When a single Au adatom at a B step (with a triangular microfacet) of Cu(111) is calculated with transition-state theory on r2SCAN+rVV10 (remark: this method missed its lab check on barriers; the prefactor is assumed, and may be tenfold off), the single-path rate of adatom descent at the step via atomic exchange at 25 °C is 5.5e+08 s⁻¹, the single-path rate of adatom descent at the step via atomic exchange at 100 °C is 2.6e+09 s⁻¹, the single-path rate of adatom descent at the step via atomic exchange at 250 °C is 1.5e+10 s⁻¹ and the single-path rate of adatom descent at the step via atomic exchange at 400 °C is 3.9e+10 s⁻¹.